First-principles data

Within PBE+D3(BJ), CaCdBr4 in P2/m is found to have a reciprocal of the direction-averaged inverse hole effective mass of 1.020 m_0, a G_VRH of 8.43 GPa, a polycrystalline Young's modulus (Hill) of 21.65 GPa and a Voigt-Reuss-Hill Poisson ratio ν_VRH of 0.284.

rhombohedral HfSi₄C₅ in No. 160 was studied in PBE, where its reciprocal of the direction-averaged inverse hole effective mass equals 0.785 m_0.

trigonal Cd₂PbS₂Se in No. 156 was studied in LDA, where its reciprocal of the direction-averaged inverse hole effective mass equals 0.591 m_0.

Within PBEsol, rhombohedral Zn₅MgO₆ in No. 146 is found to have a reciprocal of the direction-averaged inverse hole effective mass of 0.567 m_0.

orthorhombic Pb₂SbTaO₆ in No. 38 was studied in LDA, where its reciprocal of the direction-averaged inverse hole effective mass equals 0.472 m_0.

zinc-blende GaAs ((001) plane strained biaxially by -2.4%, remaining dimensions unchanged) was studied in GLLB-SC, where its reciprocal of the direction-averaged inverse hole effective mass equals 0.106 m_0. As measured, unstrained GaAs (F-43m) has a hole mass of 0.48 m_e (density-of-states).

trigonal ZnMg₂O₃ in No. 164 (+2% isotropic strain within the (0001) plane) was studied in revTPSS (remark: doubtful), where its reciprocal of the direction-averaged inverse hole effective mass equals 1.080 m_0.

Within PBEsol, trigonal AlSc₄BN₆ in No. 156 (using the Ga₄AlBN₆ cell parameters) is found to have a reciprocal of the direction-averaged inverse hole effective mass of 1.360 m_0.